BaAg$_{2}$SiSe$_{2}$Te$_{2}$ [Fmm2] was studied in PET-OMAD-S (machine-learned potential) (remark: without LO-TO splitting), where its highest phonon wavenumber at q = 0 (without LO–TO splitting) equals 402 1/cm.

Ga$_{4}$AlInN$_{6}$ [Cmmm] (ε_[001] = -0.8%, uniaxial) was studied in PET-OMat-S (machine-learned potential) (remark: without LO-TO splitting), where its highest phonon wavenumber at q = 0 (without LO–TO splitting) equals 681 1/cm.

Sn$_{3}$Pb$_{4}$SeTe$_{6}$ [C2/m] was studied in PET-OMat-S (machine-learned potential) (remark: without LO-TO splitting), where its highest phonon wavenumber at q = 0 (without LO–TO splitting) equals 114 1/cm.

Within PET-OMat-S (machine-learned potential), FeCo2Ni [I4/mmm] (remark: without LO-TO splitting) is found to have a highest phonon wavenumber at q = 0 (without LO–TO splitting) of 263 1/cm.

AgInAl$_{5}$ [P4/mmm] was studied in PET-MAD-S 1.6 (machine-learned potential) (remark: without LO-TO splitting), where its highest phonon wavenumber at q = 0 (without LO–TO splitting) equals 296 1/cm.

Within PET-OMat-S (machine-learned potential), CrCo$_{2}$Te$_{4}$ [C2/m] (remark: without LO-TO splitting) is found to have a highest phonon wavenumber at q = 0 (without LO–TO splitting) of 221 1/cm.

W$_{7}$Ge [I4/mmm] was studied in PET-OMat-S (machine-learned potential) (remark: without LO-TO splitting), where its highest phonon wavenumber at q = 0 (without LO–TO splitting) equals 198 1/cm.

Within PET-OMat-S (machine-learned potential), Al5AgSeS7 [R3m] (remark: without LO-TO splitting) is found to have a highest phonon wavenumber at q = 0 (without LO–TO splitting) of 442 1/cm.

Within PET-OMat-S (machine-learned potential), Ir$_{2}$CoCuAl$_{2}$ [P4mm] (remark: without LO-TO splitting) is found to have a highest phonon wavenumber at q = 0 (without LO–TO splitting) of 406 1/cm.

Within DFT-PBEsol, NaAlSi [P4/nmm] (under biaxial strain of -1% in the (001) plane) (remark: without LO-TO splitting) is found to have a highest phonon wavenumber at q = 0 (without LO–TO splitting) of 407 1/cm.

Within PET-MAD-S 1.6+D3(BJ) (machine-learned potential), C$_{5}$H$_{3}$Br$_{2}$N [Fmm2] (remark: without LO-TO splitting) is found to have a highest phonon wavenumber at q = 0 (without LO–TO splitting) of 3215 1/cm.

Within DFT-HSE06, Ti$_{3}$MoPb$_{2}$ [Cmmm] (remark: without LO-TO splitting) is found to have a highest phonon wavenumber at q = 0 (without LO–TO splitting) of 286 1/cm.